First-principles data

We ran rSCAN on a (001)-oriented beryllium diphosphide surface in P21/c (3.4 Å film) and found that its CBM depth below vacuum is 4.62 eV. We ran HSE on substitutional Fe on the vanadium site (next to 8 V) in V8Rh in I4/mmm (1 in 24) and found that its energy of substitution is 0.52 eV. We ran HSE on a (100)-oriented Y5SbBi4 surface in Immm (8.8 Å film) and found that its work function is 3.85 eV. When a (10-11)-oriented Li4CaSb2 surface in R-3m (7.9 Å film) is calculated with HSE, the calculated band gap is 1.27 eV. We ran LDA on a neutral native N interstitial in VW3CN3 in P3m1 (32-atom cell) and found that its DOS near EF (about ±0.4 eV) is 0.336 states/eV per atom. When a (100)-oriented HfAu5 surface in C2/m (8.8 Å film) is calculated with r²SCAN, the surface energy σ is 1.10 J/m². We ran vdW-DF2 on substitutional Li on the Pd site in Co2PdNi2 in R3m (25% Li) and found that its DOS near EF (about ±0.4 eV) is 1.202 states/eV per atom, its spin polarization around the Fermi energy is -59.31 %, its total spin moment per cell is 18.04 Bohr magnetons and its maximum local spin moment is 1.649 Bohr magnetons. We ran r²SCAN+rVV10 on the (100) surface of Ni6SnSe2 in I4mm (5.5 Å film) and found that its DOS near EF (about ±0.2 eV) is 0.797 states/eV per atom. We ran GGA-PBEsol on a neutral native Pd interstitial in Sr2PdIn2Sn4 in I4/mmm (36-atom cell) and found that its DOS near EF (about ±0.4 eV) is 0.462 states/eV per atom. We ran HSE12 on Rh substituting for Co (11-fold site) in FeCo2Ge2 in Pmma (1 in 12) and found that its DOS near EF (about ±0.4 eV) is 0.195 states/eV per atom, its spin polarization around the Fermi energy is 22.61 %, its total spin moment per cell is 33.09 Bohr magnetons and its maximum local spin moment is 3.235 Bohr magnetons. We ran r²SCAN on substitutional Pt on the Cu site in AgCuHgGeS4 in I-4 (1 in 4) (remark: doubtful) and found that its total spin moment per cell is 0.266 Bohr magnetons and its maximum local spin moment is 0.107 Bohr magnetons. When a (010)-oriented Ir2Si surface in Pnma (8.0 Å film) is calculated with TM, the DOS near EF (about ±0.2 eV) is 0.798 states/eV per atom. When a neutral missing Sc atom (6-fold site) in ordered Sc1.5Al1.5NO3 in C2/m (28-atom cell) is calculated with PBEsol+SOC (remark: doubtful: the moment doesn't fit the electron count, so bands are partly filled on this k-mesh), the total spin moment per cell is 2.094 Bohr magnetons, the maximum local spin moment is 0.514 Bohr magnetons and the largest magnitude of the atomic orbital moment μL is 0.000 Bohr magnetons. When a (10-10)-oriented V2W surface in P63/mmc (12.7 Å film) is calculated with HSE, the work function is 4.56 eV. We ran GGA-PBEsol on Pt4Cu3 in I4/mmm and found that its DOS near EF (about ±0.4 eV) is 0.945 states/eV per atom. We ran r²SCAN on substitutional S on the Se site (site 2 of 5) in a sheet of ordered W0.4Mo0.6Se2 (1 in 20) (remark: doubtful) and found that its IP is 5.53 eV. We ran r²SCAN on a (110)-oriented Rh3Cu7 surface in C2/m (14.1 Å film) and found that its surface energy σ is 2.05 J/m². We ran r²SCAN on a neutral Ni vacancy in Ru2Ir9Ni in P4/mmm (48-atom cell) and found that its DOS near EF (about ±0.4 eV) is 0.936 states/eV per atom. We ran GGA-PBEsol on Na3Cu2SbO6 in C2/m (remark: not the ground state) and found that its maximum local spin moment is 0.595 Bohr magnetons. We ran SG4 on a (110) film of Y3ZnGa2 (about 10 Å thick, with Sn for the outermost Ga) and found that its work function is 3.75 eV. We ran HSE on a neutral Se vacancy (site 2 of 2) in Zn8S5Se3 in Pmm2 (32-atom cell, from the pure elements) and found that its energy of formation is 3.71 eV. We ran r²SCAN on substitutional Pd on the Ir site in UIrSi3 in I4mm (1 in 5) (remark: doubtful) and found that its energy of substitution is 1.03 eV. We ran PET-OMAD-S (machine-learned potential) on LaSc5Al4 in P4/mmm and found that its mean atomic volume is 20.8 Å3/atom. We ran r²SCAN on potassium trifluoromanganate in I4/mcm (remark: not the ground state) and found that its magnetic moment is 1.00 μB per atom. When a neutral missing Mo atom (site 1 of 3) in TiMo3Se5Te3 in P1 (24-atom cell, from the pure elements) is calculated with vdW-DF-cx (remark: doubtful: it includes the strain energy of another functional's geometry), the energy of formation is 4.02 eV. When Ga substituting for Zn (site 1 of 2) in Sr2Zn2As3 in C2/m (1 in 12) is calculated with HSE, the energy of substitution is 0.79 eV. When a (11-20)-oriented WSiC2 surface in R3m (7.7 Å film) is calculated with LDA, the work function is 4.78 eV. When substitutional As on the Se site (site 2 of 3) in a sheet of PdSe6I2 (1 in 24) is calculated with rVV10, the total spin moment per cell is 1 Bohr magnetons and the maximum local spin moment is 0.360 Bohr magnetons. We ran LDA on the (10-11) surface of Co5Te6 in R-3 (16.2 Å film) and found that its calculated band gap is 0.00 eV. When NaTiIrSn in F-43m is calculated with HSE, the a-axis length is 6.422 angstrom, the ρ is 9.574 g/cm^3, the mean nearest-neighbour (NN) spacing is 2.781 angstrom and the avg. distance from Na to its 8 NNs is 2.781 angstrom. We ran GGA-PBEsol on Fe2PtCoNi5 in Cm and found that its DOS near EF (about ±0.4 eV) is 1.047 states/eV per atom, its spin polarization around the Fermi energy is -53.57 %, its maximum local spin moment is 2.793 Bohr magnetons and its mixing energy relative to Fe2PtNi6 and Fe2PtCo6 in the C2/m structure is -1.114 meV/atom. We ran r²SCAN+rVV10 on a sheet of Fe2Te in P-3m1 (2 layers) and found that its DOS near EF (about ±0.2 eV) is 0.423 states/eV per atom, its spin polarization around the Fermi energy is -26.67 % and its maximum local spin moment is 2.976 Bohr magnetons.